{"compound": "(112̄0)-oriented trigonal MgPt₂Si₂Y surface", "space_group": "P3̄m1", "system": "slab thickness = 10.5 Å", "method": "DFT (PBEsol)", "surface energy [J/m2]": 1.55}
{"compound": "(100)-oriented tetragonal AsBaCu surface", "space_group": "I4₁md", "system": "slab thickness = 8.8 Å", "method": "optPBE-vdW", "remark": "doubtful: it includes the strain energy of another functional's geometry", "surface energy [J/m2]": 0.90}
{"compound": "NbVC", "space_group": "Pnma", "system": "(100) surface, 15.7 Å film", "method": "SevenNet-l3i5 (machine-learned potential)", "surface energy [J/m2]": 2.88}
{"compound": "(110)-oriented orthorhombic OSr₂Te surface", "space_group": "Cmcm", "system": "slab thickness = 4.1 Å", "method": "r2SCAN meta-GGA", "surface energy [J/m2]": 0.55}
{"compound": "(101̄1)-oriented hexagonal Br₂Sn surface", "space_group": "P6₃/m", "system": "slab thickness = 8.1 Å", "method": "SG4", "remark": "doubtful: it includes the strain energy of another functional's geometry", "surface energy [J/m2]": 0.07}
{"compound": "Sn5As4P", "space_group": "I4/mmm", "system": "(110) surface, 11.3 Å film", "method": "DFT-LDA", "remark": "doubtful: it includes the strain energy of another functional's geometry", "surface energy [J/m2]": 0.51}
{"compound": "(112̄0)-oriented trigonal Cl₆CrRbV surface", "space_group": "P312", "system": "slab thickness = 6.2 Å", "method": "DFT-LDA", "remark": "doubtful: it includes the strain energy of another functional's geometry", "surface energy [J/m2]": 0.38}
{"compound": "(100)-oriented orthorhombic MgNiO₃ surface", "space_group": "Pnma", "system": "slab thickness = 10.2 Å", "method": "AM05", "remark": "doubtful: it includes the strain energy of another functional's geometry", "surface energy [J/m2]": 1.53}